Q: What does PBEsol ΔSCF on r2SCAN+rVV10 geometries give for a C atom (in C2H6N; bonded to 3 H and N; one of 2 alike) of the adsorbed product of the step SiMe3(NMe2) → SiMe3* + NMe2* on bare (0001)-oriented ruthenium surface (surface coverage 0.99 nm⁻²) (remark: its lab check passed, but had no case like this; the product may have lower forms)?
A: The E$_{B}$(C 1s) (E$_{F}$ = 0, calibrated to one experimental line) is 285.04 eV.

Task: estimate the r2SCAN+rVV10//PBE0-D3(BJ) result for the gas-phase reaction CH3C(CH2)OH → CH3C(CH2)O + H.
Answer: heat of reaction, ΔH, at 298 K 331.0 kJ mol⁻¹

Task: estimate the r2SCAN+rVV10 result for the reaction Si3H8(g) + H* → Si2H5* + SiH4(g) (exchange with a surface group; the molecule's Si atom gives one of its own H atoms to the leaving group, and takes the surface's) at a surface Ge atom on H-passivated Ge(111) (1.25 nm² supercell).
Answer: lower bound on the TS imaginary frequency 122 cm^-1

Task: estimate the DD-r2SCAN result for Te replacing O (TeO) in monoclinic HfO$_{2}$ (P2$_{1}$/c, No. 14) (O site surrounded by 3 Hf atoms averaging 2.08 Å away, m$_{tot}$(q = +1) = 1 μB, m$_{tot}$(q = 0) = 0 μB) (remark: it has rearranged away from the named sites; one charge is never the lowest (negative U)).
Answer: configuration-coordinate difference ΔQ between the q = +1 and q = 0 equilibrium geometries 3.74 amu^½ Å and ΔR$_{max}$ between charge states +1 and 0 0.21 angstrom

Task: estimate the B2GP-PLYP-D3(BJ)//ωB97X-D3(BJ) result for the gas-phase dissociative ionization e⁻ + PH(tBu) → P(tBu)⁺ (rearranged) + H + 2 e⁻ (remark: not checked against measurements).
Answer: 0 K thermochemical limit for the reaction 10.33 eV

Task: estimate the PBEsol on r2SCAN+rVV10 geometries result for an unsupported (100) thin film of I41/amd anatase TiO$_{2}$ with a thickness of 8 metal-atom layers ((2×1) cell, 2 NH$_{3}$(ads)/72 Å² on each side) (remark: not checked against measurements).
Answer: specific surface energy (mean of both faces, relative to the crystal and free NH3 at 0 K) 0.37 J/m^2 and mean NH$_{3}$ uptake energy per molecule, relative to the adsorbate-free film (negative if downhill) -0.724 eV

Q: What does r2SCAN meta-GGA give for a Ga atom (bonded to 4 O; 3.70 Å from the defect) at an O vacancy (charge +2; the missing O was bonded to 1 In, 1 Ga and 2 Zn; nearest metals Zn at 1.7 Å, Zn at 2.1 Å, Ga at 2.3 Å, In at 2.7 Å and Zn at 3.1 Å) in amorphous indium gallium zinc oxide with an atomic ratio of In:Ga:Zn = 1:1:4 (remark: such values missed their lab check; a learned potential made the glass)?
A: The ⁷¹Ga NMR quadrupolar coupling parameter C_Q is 16.8 MHz and the asymmetry parameter of the nuclear quadrupole interaction is 0.40.

Q: What does HSE06 on r2SCAN+rVV10 geometries give for the P21/c monoclinic phase of HfO$_{2}$ with Mg dopants at 6.25% of cation sites and charge-neutralizing O vacancies at 3.12% of sites (in-plane lattice fixed to the polar phase's (001) plane at 0% biaxial strain, most stable orientation of this phase, one Hf$_{30}$Mg$_{2}$O$_{62}$ special quasirandom structure) (remark: not checked against measurements)?
A: The theoretical energy band gap (counting any defect levels) is 5.35 eV.